{"formula": "C11H11ClFeSi", "sg": "Cc", "xc": "r²SCAN+rVV10", "minimum carbon–hydrogen bond distance d_min [Å]": 1.08, "distance between nearest carbon atoms [Å]": 1.42, "minimum silicon–carbon bond distance d_min [Å]": 1.84, "minimum iron–carbon bond distance d_min [Å]": 2.00, "minimum silicon–chlorine bond distance d_min [Å]": 2.08}
{"formula": "ordered RbCaSb0.5P0.5", "sg": "P4mm", "xc": "r²SCAN+rVV10", "minimum calcium–phosphorus bond distance d_min [Å]": 2.91, "minimum calcium–antimony bond distance d_min [Å]": 3.12, "minimum rubidium–antimony bond distance d_min [Å]": 3.54, "minimum rubidium–phosphorus bond distance d_min [Å]": 3.61}
{"formula": "HfCrTe4", "sg": "P2/m", "xc": "r²SCAN+rVV10", "bulk modulus B0 [GPa]": 33}
{"formula": "Ba2ScWO6", "sg": "C2/m", "xc": "r²SCAN+U", "atomic volume [Å^3/atom]": 14.5}
{"formula": "Sc3Si", "sg": "P42/n", "xc": "DFT-r2SCAN", "electron occupation of the 3d subshell per scandium atom": 1.8, "occupied Sc 3d band center relative to the Fermi level [eV]": -1.18, "electron occupation of the 3p subshell per silicon atom": 3.5, "occupied Si 3p band center relative to the Fermi level [eV]": -2.43}
{"formula": "Bi4Pd15Zr", "sg": "P4/mmm", "xc": "DFT-r2SCAN", "volume-normalized absorption cross section of a small nanosphere in water (400–700 nm) [μm²/μm³]": 13, "volume-normalized absorption cross section of a small nanosphere in water (700–1350 nm) [μm²/μm³]": 4.0}
{"formula": "RhZnF6", "sg": "P-31c", "xc": "DFT-r2SCAN", "mean combined spin moment of each Rh atom and the polarization it induces [μB]": 1}
{"formula": "LiInSeS", "sg": "I212121", "xc": "DFT-r2SCAN", "energy spacing of the two uppermost valence bands [eV]": 0.00}